Simulation summary

As measured, Al2O3 (phase not stated) has a mean surface energy of 0.905 J/m² (polycrystal). the (001) theta-alumina surface (film thickness 10.9 Å) was studied in PBEsol+D3(BJ) (remark: doubtful: it includes the strain energy of another functional's geometry), where its surface energy equals 2.1 J/m². Within DFT-PBEsol, the (010) orthorhombic Co-Ga-Al compound Co₆Ga₅Al surface (Cmmm) (film thickness 6.0 Å) is found to have a surface energy of 1.8 J/m². The (110) surface of PdCrO4 (I41md) (4.5 Å film) was studied in PET-OMat-S (machine-learned potential), where its surface energy equals 1.0 J/m². the (100) perovskite sodium iron trifluoride surface (film thickness 5.7 Å) was studied in DFT-PBEsol, where its surface energy equals 0.4 J/m². The (100) surface of Y4SiAs2Se (I-4m2) (14.3 Å film) was studied in DFT-HSE06 (remark: doubtful: it includes the strain energy of another functional's geometry), where its surface energy equals 0.7 J/m². The (100) surface of RbLiZnO2 (I-4m2) (5.2 Å film) was studied in SevenNet-l3i5 (machine-learned potential), where its surface energy equals 0.7 J/m². The (110) surface plane of monoclinic Ca₂RuRhO₆ (calcium ruthenium rhodium oxide) (C2/m) (film thickness 11.9 Å) was studied in DFT-PBEsol, where its surface energy equals 1.6 J/m². the (010) orthorhombic AlIn₂NP₂ surface (Imm2) (film thickness 7.9 Å) was studied in DFT (LDA) (remark: doubtful: it includes the strain energy of another functional's geometry), where its surface energy equals 1.0 J/m². Within DFT-PBEsol, the (100) surface plane of tetragonal CoNbGe₂ (cobalt niobium germanide) (P4/nmm) (film thickness 7.4 Å) is found to have a surface energy of 2.0 J/m². The (11-20) surface of KLiS (P63/mmc) (4.2 Å film) was studied in DFT-HSE06, where its surface energy equals 0.4 J/m². The (100) surface plane of tetragonal BaScP (barium scandium phosphide) (P4/nmm) (film thickness 10.5 Å) was studied in DFT-PBEsol, where its surface energy equals 0.8 J/m². Within DFT-HSE06, the (100) surface plane of tetragonal CaMgSb (calcium magnesium antimonide) (I4/mmm) (film thickness 8.8 Å) (remark: doubtful: it includes the strain energy of another functional's geometry) is found to have a surface energy of 0.8 J/m². Within DFT-r2SCAN, the (100) tetragonal Cu₂SrAsSb surface (P4/nmm) (film thickness 8.8 Å) is found to have a surface energy of 0.7 J/m². the (110) tetragonal Y-Sc-Ru-Ag compound YScRuAg surface (P4mm) (film thickness 7.0 Å) was studied in PET-OMat-S (machine-learned potential), where its surface energy equals 1.2 J/m². Within MACE-MPA-0 (machine-learned potential), the (101̄1) rhombohedral Co-Ni-Al compound CoNi₂Al₂ surface (R3̄m) (film thickness 9.1 Å) (remark: doubtful: the cells may differ in a second way, such as a distortion that only some of them made, so their differences needn't come from the stated change) is found to have a surface energy of 1.8 J/m². the (100) tetragonal Hf-Ni-Cu compound HfNi₂Cu surface (I4/mmm) (film thickness 3.8 Å) was studied in DFT-HSE06 (remark: doubtful: it includes the strain energy of another functional's geometry), where its surface energy equals 2.1 J/m². Within EAM (force field), the (010) monoclinic Ti-Mo compound Ti₃Mo₅ surface (C2/m) (film thickness 11.2 Å) is found to have a surface energy of 1.9 J/m². Within PET-MAD-S 1.6 (machine-learned potential), the (010) monoclinic ordered In₀.₈Al₀.₂As₀.₆Sb₀.₄ surface (Cm) (film thickness 8.7 Å) is found to have a surface energy of 0.5 J/m². Within vdW-DF-cx, the (101) tetragonal Sc-Ir-Ni compound Sc₅IrNi₄ surface (P4/mmm) (film thickness 9.2 Å) (remark: doubtful: it includes the strain energy of another functional's geometry) is found to have a surface energy of 2.4 J/m². Within DFT-r2SCAN, the (100) surface of VW8 (I4/mmm) (9.4 Å film) is found to have a surface energy of 4.3 J/m². The (100) surface of SrPd2InSn (P4/nmm) (9.3 Å film) was studied in DFT-HSE06 (remark: doubtful: it includes the strain energy of another functional's geometry), where its surface energy equals 0.8 J/m². the (010) monoclinic Pd-Cu-In compound Pd₄CuIn surface (C2/m) (film thickness 7.6 Å) was studied in DFT-HSE06 (remark: doubtful: it includes the strain energy of another functional's geometry), where its surface energy equals 1.5 J/m². the (110) monoclinic ordered Sn₀.₇₅Ge₀.₂₅Se surface (P2/c) (film thickness 10.5 Å) was studied in HISS (remark: doubtful: it includes the strain energy of another functional's geometry), where its surface energy equals 0.0 J/m². the (110) tetragonal Rh-Co-Ga compound Rh₃CoGa₄ surface (P4/mmm) (film thickness 8.4 Å) was studied in DFT-HSE06 (remark: doubtful: it includes the strain energy of another functional's geometry), where its surface energy equals 1.5 J/m².